DFT results

- SrP (11-20) surface (space group P-62m, no. 189): r2SCAN+rVV10 specific surface energy 0.85 J/m²
- Sr4PbO6 (space group R-3c), (11-20) surface: r2SCAN meta-GGA specific surface energy 0.80 J/m²
- NiLa<sub>4</sub>LiO<sub>8</sub> (111) surface (space group Cmmm, no. 65): r2SCAN meta-GGA specific surface energy 1.12 J/m²
- BiInMg<sub>14</sub> (10-10) surface (space group P-6m2, no. 187): r2SCAN meta-GGA specific surface energy 0.60 J/m²
- CS<sub>2</sub>O<sub>3</sub>F<sub>2</sub> (10-10) surface (space group P3<sub>1</sub>21, no. 152): r2SCAN+D4 specific surface energy 0.14 J/m²
- Pb<sub>2</sub>Rb<sub>2</sub>O<sub>3</sub> (100) surface (space group I2<sub>1</sub>3, no. 199): r2SCAN meta-GGA specific surface energy 0.41 J/m²
- Ag2CdSnTe3S (space group Cm), (130) surface: r2SCAN meta-GGA specific surface energy 0.32 J/m²
- Na3AlH6 (space group P21/c), (111) surface: r2SCAN meta-GGA specific surface energy 0.46 J/m²
- ZnZr<sub>2</sub>C (150) surface (space group Cmcm, no. 63): r2SCAN meta-GGA specific surface energy 1.73 J/m²
- ZrRhBi (space group F-43m), (111) surface: r2SCAN meta-GGA (remark: may be polar) specific surface energy 1.67 J/m²
- TbMg2 (space group P63/mmc), (11-23) surface: r2SCAN meta-GGA specific surface energy 1.02 J/m²
- CuScSe2 (space group Pnma), (100) surface: r2SCAN+rVV10 specific surface energy 0.59 J/m²
- Cu<sub>6</sub>I<sub>5</sub>Br (111) surface (space group Cm, no. 8): r2SCAN+rVV10 (remark: perhaps lowered by a distortion) specific surface energy 0.27 J/m²
- L12 TaCo3 (space group Pm-3m), (110) surface: r2SCAN meta-GGA specific surface energy 2.89 J/m²
- A15 IrTi<sub>3</sub> (110) surface (space group Pm-3n, no. 223): r2SCAN meta-GGA specific surface energy 2.18 J/m²
- Y4PdGa3 (space group Pmm2), (001) surface: r2SCAN meta-GGA specific surface energy 0.87 J/m²
- sodium wolframate (100) surface (space group Fd-3m, no. 227): r2SCAN meta-GGA specific surface energy 0.54 J/m²
- GaMn<sub>6</sub>CaGe<sub>5</sub> (11-20) surface (space group P-6m2, no. 187): r2SCAN meta-GGA specific surface energy 1.17 J/m²
- GaZr<sub>2</sub> (001) surface (space group I4/mcm, no. 140): r2SCAN meta-GGA specific surface energy 1.90 J/m²
- half-Heusler NiMnSb (100) surface (space group F-43m, no. 216): r2SCAN meta-GGA specific surface energy 1.47 J/m²
- BeCaO<sub>2</sub> (10-10) surface (space group P3<sub>1</sub>21, no. 152): r2SCAN meta-GGA specific surface energy 1.45 J/m²
- Na2Mo2O7 (space group Cmce), (001) surface: r2SCAN meta-GGA specific surface energy 0.45 J/m²
- NbTiAlO<sub>6</sub> (100) surface (space group Pc, no. 7): r2SCAN meta-GGA specific surface energy 1.16 J/m²
- In<sub>2</sub>MgGeN<sub>4</sub> (001) surface (space group I-42m, no. 121): r2SCAN meta-GGA (remark: may be polar) specific surface energy 2.35 J/m²
- Mn<sub>2</sub>BaF<sub>6</sub> (2-1-12) surface (space group P-31m, no. 162): r2SCAN+U specific surface energy 0.44 J/m²
- Al<sub>3</sub>FeSr<sub>2</sub>O<sub>8</sub> (010) surface (space group P2<sub>1</sub>, no. 4): r2SCAN meta-GGA specific surface energy 1.41 J/m²
- scheelite zirconium orthogermanate (001) surface: r2SCAN meta-GGA specific surface energy 1.14 J/m²
- tetrachlorodiphosphine (111) surface (space group P-1, no. 2): r2SCAN+rVV10 specific surface energy 0.11 J/m²
- MnK<sub>4</sub>F<sub>6</sub> (11-20) surface (space group R-3c, no. 167): r2SCAN+U specific surface energy 0.31 J/m²
- AlNbHf<sub>2</sub> (010) surface (space group Cmcm, no. 63): r2SCAN meta-GGA specific surface energy 2.09 J/m²
- Zn<sub>5</sub>TeSe<sub>4</sub> (100) surface (space group I-4, no. 82): r2SCAN+rVV10 specific surface energy 0.65 J/m²
- chalcopyrite zinc silicon diarsenide (102) surface: r2SCAN+rVV10 specific surface energy 0.95 J/m²